Q: What does rev-vdW-DF2 on r2SCAN+rVV10 geometries give for one Ne atom in amorphous Sc2O3 network (at one cell's lowest site, centred 2.06 Å from the nearest atom of the undisturbed glass, closest contact Ne to O 2.33 Å) (remark: not checked against measurements; a learned potential made the glass)?
A: The solution energy (from the free gas, negative if bound) is 1.25 eV.

Q: What does RPBE on r2SCAN geometries give for an Ga atom inserted into amorphous Ti47N33O20 (relaxed from the largest voids, mean over sites) (remark: not checked against measurements; a learned potential made the glass; the glass settled further at some sites)?
A: The solution energy (against bulk Ga) is 1.71 eV.

Task: estimate the optB86b-vdW on r2SCAN geometries result for a Co dopant on an Al site in PtAl2 (Fm-3m, No. 225) (rich limits set by the pure elements or spontaneous vacancies, ignoring other compounds) (remark: not checked against measurements).
Answer: solution energy (Pt-rich, Co from bulk Co) 0.47 eV and solution energy (Al-rich, Co from bulk Co) 1.79 eV

Task: estimate the optB86b-vdW on r2SCAN geometries result for a Ti interstitial in Nb4N3 (I4/mmm, No. 139) (remark: not checked against measurements).
Answer: solution energy (against bulk Ti) 5.32 eV

Task: estimate the r2SCAN+rVV10 on rescaled r2SCAN geometries result for B trapped at a vacancy of Ni in Ni2Si (Pnma) (the lowest of the inequivalent Ni sites, B next to 8 Ni, one Si atom moved from its own site to a site of Ni, including the vacancy's formation, B taken from α-rhombohedral B, removed Ni referred to the pure element) (remark: not checked against measurements).
Answer: solution energy (without zero-point energy) 2.58 eV

Task: estimate the PBEsol on rescaled r2SCAN geometries result for one O atom captured by the Ti monovacancy in RuTi (Pm-3m, No. 221) (O next to 1 Ru and 4 Ti, one Ru atom moved from its own site to a site of Ti, including the vacancy's formation, O taken from O2 gas, removed Ti referred to the pure element) (remark: not checked against measurements).
Answer: solution energy (without zero-point energy) 0.80 eV and solution energy (with zero-point energy from r2SCAN) 0.84 eV

Task: estimate the PBEsol on rescaled r2SCAN geometries result for one B atom captured by the Si monovacancy in ZrSi2 (Cmcm, No. 63) (the lowest of the inequivalent Si sites, B next to 2 Si, including the vacancy's formation, B taken from α-rhombohedral B, removed Si referred to the pure element) (remark: not checked against measurements).
Answer: solution energy (without zero-point energy) 0.58 eV

Task: estimate the r2SCAN on r2SCAN+rVV10 geometries result for one triplet O2 molecule in amorphous TiO2 (at one cell's lowest site, centred 2.49 Å from the nearest atom of the undisturbed glass, closest contact O to O 2.69 Å) (remark: not checked against measurements; a learned potential made the glass; the search can miss sites where the gas takes an electron or reacts).
Answer: solution energy (from the free gas, negative if bound) 0.38 eV

Task: estimate the PBEsol on r2SCAN geometries result for a Cd dopant on a Si site in TiSi (Pnma, No. 62) (remark: not checked against measurements).
Answer: solution energy (against bulk Cd and bulk Si) 2.69 eV

Task: estimate the r2SCAN+rVV10 on r2SCAN geometries result for interstitial Rh in a-Si:H with 10 at.% H (charge -1, Fermi level at mid-gap, mean over cells' lowest sites) (remark: not checked against measurements; a learned potential made the glass; the glass settled further in some cells).
Answer: solution energy (against bulk Rh) -1.57 eV and solution energy (against a free Rh atom) -7.36 eV

Q: What does RPBE on r2SCAN geometries give for a K dopant on a W site in W2C (P-31m, No. 162) (remark: not checked against measurements)?
A: The solution energy (against bulk K and bulk W) is 5.56 eV.

Task: estimate the RPBE on r2SCAN geometries result for Hf on Ta's site in Ta (Im-3m) (remark: not checked against measurements).
Answer: solution energy (against bulk Hf) 0.44 eV

Task: estimate the optB86b-vdW on r2SCAN geometries result for a Sb dopant on a Ti site in Ti2AlC (P63/mmc, No. 194) (remark: not checked against measurements).
Answer: solution energy (against bulk Sb and bulk Ti) 4.09 eV

Task: estimate the RPBE on rescaled r2SCAN geometries result for I trapped at a vacancy of Rh in RhSi (Pnma) (I next to 5 Rh and 5 Si, one Si atom moved from its own site to a site of Rh, including the vacancy's formation, I taken from I2 gas, removed Rh referred to the pure element) (remark: not checked against measurements).
Answer: solution energy (without zero-point energy) 6.10 eV and solution energy (with zero-point energy from r2SCAN) 6.12 eV

Task: estimate the PBEsol on r2SCAN geometries result for a Ti dopant on an Al site in IrAl (Pm-3m, No. 221) (remark: not checked against measurements).
Answer: solution energy (against bulk Ti and bulk Al) 0.15 eV

Task: estimate the r2SCAN meta-GGA result for an La atom inserted into amorphous TaC (relaxed from the largest voids, mean over sites) (remark: not checked against measurements; a learned potential made the glass; an estimate, as the glass settled further at some sites; the glass settled further at some sites).
Answer: solution energy (against bulk La) -0.18 eV

Task: estimate the optB86b-vdW on r2SCAN geometries result for a Na dopant on a Ta site in TaB2 (P6/mmm, No. 191) (remark: not checked against measurements).
Answer: solution energy (against bulk Na and bulk Ta) 0.96 eV

Task: estimate the r2SCAN+rVV10 on r2SCAN geometries result for an extra Ti atom in fluorosilicate glass (SiOF) with 7% F (charge +3, Fermi level at mid-gap, mean over cells' lowest sites) (remark: not checked against measurements; the glass is a bond-switching model).
Answer: solution energy (against bulk Ti) 4.23 eV and solution energy (against a free Ti atom) -0.64 eV

Q: What does DD-PBE0 on r2SCAN geometries give for an Mo atom inserted into amorphous GeS2 (charge 0, mean over cells' lowest sites) (remark: not checked against measurements; a learned potential made the glass; the guest binds to a flaw of the glass in some cells)?
A: The solution energy (against a free Mo atom) is -5.64 eV.

Q: What does PBEsol on r2SCAN geometries give for a K dopant on a Ru site in Ru2Al3 (I4/mmm, No. 139) (rich limits set by the pure elements or spontaneous vacancies, ignoring other compounds) (remark: not checked against measurements; may not be converged with the cell's size)?
A: The solution energy (Ru-rich, K from bulk K) is 6.37 eV and the solution energy (Al-rich, K from bulk K) is 4.70 eV.

Task: estimate the PBEsol on r2SCAN geometries result for an Ti atom inserted into amorphous Hf41Si11N48 (relaxed from the largest voids, mean over sites) (remark: not checked against measurements; a learned potential made the glass).
Answer: solution energy (against bulk Ti) -0.62 eV

Q: What does PBEsol on r2SCAN geometries give for an Au dopant on a Ta site in Ta4N5 (I4/m, No. 87) (rich limits set by the pure elements or spontaneous vacancies, ignoring other compounds) (remark: not checked against measurements)?
A: The solution energy (Ta-rich, Au from bulk Au) is 6.76 eV and the solution energy (N-rich, Au from bulk Au) is 3.92 eV.

Q: What does RPBE on rescaled r2SCAN geometries give for a Cl interstitial in TaN (P-6m2, No. 187) (most stable site, Cl takes a site of N and pushes that atom out, Cl next to 6 Ta and 4 N, host N displaced off the lattice sites, Cl taken from Cl2 gas) (remark: not checked against measurements; the small cell strains the interstitial, raising its energy)?
A: The solution energy (without zero-point energy) is 9.12 eV and the solution energy (with zero-point energy from r2SCAN) is 9.18 eV.

Q: What does PBEsol on rescaled r2SCAN geometries give for one I atom captured by the Si monovacancy in TiSi2 (Cmcm, No. 63) (the lowest of the inequivalent Si sites, I next to 4 Ti and 8 Si, including the vacancy's formation, I taken from I2 gas, removed Si referred to the pure element) (remark: not checked against measurements)?
A: The solution energy (without zero-point energy) is 3.85 eV and the solution energy (with zero-point energy from r2SCAN) is 3.88 eV.